crystal  method  result
interface of MgxZn1−xO (x = 0.25) with CdxZn1−xO (x = 0.0625), strained to GaN (10−10)  HSE06 with spin–orbit coupling  conduction band step from Mg0.25Zn0.75O to Cd0.0625Zn0.9375O -0.463 eV; calculated band gap E_g of Mg0.25Zn0.75O 3.03 eV; calculated band gap E_g of Cd0.0625Zn0.9375O 2.29 eV
film of Sn (110) on ScTe (10-10)  r2SCAN+rVV10  W_sep 0.647 J/m^2; minimum interfacial distance 3.00 angstrom; ΔΦ (Sn relative to ScTe) 0.944 eV